| Formula | Space group | Case | Method | Calculated bandgap [eV] | expt. |
|---|---|---|---|---|---|
| ordered Mo0.5W0.5Si2 | P4/nmm, #129 | (001) in-plane biaxial strain of +2%, no out-of-plane cell relaxation | PBEsol | 0.00 | - |
| MgO12V5 | C2, #5 | ε_[100] = -2%, uniaxial | HSE12s | 1.66 | - |
| cubic perovskite KO3U | - | - | r²SCANh | 2.61 | - |
| magnesium orthosilicate | P-3m1, #164 | (0001) in-plane biaxial strain of -2.4%, no out-of-plane cell relaxation | HSE06 | 7.00 | unstrained Mg2SiO4 (forsterite, Pnma): band gap 8.8 eV |